Computed values

BiGaAsSb (R3m); PBE (remark: doubtful); avg. Fermi velocity vF: 10.59 10⁵ m/s
Hg₂Bi (P6/mmm, hexagonal); PBE; avg. Fermi velocity vF: 9.106 10⁵ m/s
CuInAg (I4mm), on the lattice of CuInSn; PBE (remark: doubtful); avg. Fermi velocity vF: 10.83 10⁵ m/s
AgAl₃ (P4/mmm, tetragonal); SCAN (remark: doubtful); avg. Fermi velocity vF: 11.30 10⁵ m/s
CoAgCu (Imm2, orthorhombic), under 6 GPa pressure; PBEsol; avg. Fermi velocity vF: 2.289 10⁵ m/s; spin polarization near the Fermi level: -75.94 %; largest local magnetic moment (spin contribution): 1.531 μB
AgInOSe (P3m1, trigonal); LDA (remark: doubtful); avg. Fermi velocity vF: 2.722 10⁵ m/s
RuSi (Fm3̄m, cubic); PBE; avg. Fermi velocity vF: 3.188 10⁵ m/s; relative total energy (P213 phase taken as zero): 653.1 meV per atom
ZrTiGe₂ (R3̄m, rhombohedral); revTPSS (remark: doubtful); avg. Fermi velocity vF: 3.818 10⁵ m/s
Zn (R3̄m, rhombohedral); optB88-vdW (remark: doubtful); avg. Fermi velocity vF: 13.98 10⁵ m/s
NbP (P6₃/mmc, hexagonal), optimized from the NiAs prototype; r2SCAN (remark: doubtful); avg. Fermi velocity vF: 3.401 10⁵ m/s
α-Ti; PBEsol (remark: doubtful); avg. Fermi velocity vF: 2.541 10⁵ m/s
L11 NiCu (R3̄m, rhombohedral); PBE; avg. Fermi velocity vF: 3.332 10⁵ m/s
MoAg (Cmmm, orthorhombic); LDA (remark: doubtful); avg. Fermi velocity vF: 5.563 10⁵ m/s
rock-salt AgF (Fm3̄m, cubic), +2.4% uniaxial strain parallel to [001]; PBEsol; avg. Fermi velocity vF: 2.413 10⁵ m/s
HfTiSi₂ (Cmmm, orthorhombic); PBEsol+SOC (remark: doubtful); avg. Fermi velocity vF: 3.986 10⁵ m/s
InSe (P63mc); PBEsol (remark: doubtful); avg. Fermi velocity vF: 4.584 10⁵ m/s
B2 MgGd (Pm3̄m, cubic); PBE; avg. Fermi velocity vF: 2.858 10⁵ m/s; largest local magnetic moment (spin contribution): 7.152 μB
B2 AgCd; PBEsol (remark: doubtful); avg. Fermi velocity vF: 14.58 10⁵ m/s
TlGaBi₂ (P4/mmm, tetragonal); PBEsol (remark: doubtful); avg. Fermi velocity vF: 8.963 10⁵ m/s
PbSnBi₂ (P3m1, trigonal), biaxially strained by +0.75% in the (0001) plane; PW91 (remark: doubtful); avg. Fermi velocity vF: 5.559 10⁵ m/s
B2 IrAl; revPBE; avg. Fermi velocity vF: 4.601 10⁵ m/s
PdCoOS (R3m, rhombohedral); PBE; avg. Fermi velocity vF: 2.843 10⁵ m/s
WMoN₂ (P3m1, trigonal), biaxially strained by +3% in the (101̄0) plane; PBE (remark: doubtful: the k-mesh, or the interpolation on it, may be too coarse); avg. Fermi velocity vF: 3.590 10⁵ m/s
TaN (P6₃/mmc, hexagonal); PBE (remark: doubtful); avg. Fermi velocity vF: 4.292 10⁵ m/s